Computed values

Compound & System & Method & Remark & Result \\
\hline
the Wulff shape of polar orthorhombic (Pca21) HfO2 & polar axis c, with water at a chemical potential of -1.0 eV from a free molecule's energy at 0 K, built from the faces (001), (010), (011), (100), (101), (110), (111) & r²SCAN+rVV10 & not checked against measurements & area share of the (101) faces 7 % \\
Wulff shape of tetragonal (P42/nmc) ZrO2 & indexed on the primitive cell, with water at a chemical potential of -1.5 eV from a free molecule's energy at 0 K, built from the faces (001), (100), (101), (110), (112) & r²SCAN+rVV10 & not checked against measurements & area share of the (101) faces 57 %; area share of the (001) faces 6 %; area share of the (110) faces 14 %; area share of the (100) faces 5 %; area share of the (112) faces 19 % \\